Calculated properties

r2SCAN predicts that CuPdAsS2 [Cmc21] has a V/N of 17.6 A^3/atom.